Calculated properties

We ran HSE06 on GaOBr (#59) and found that its calculated minimum direct band gap is 4.18 eV.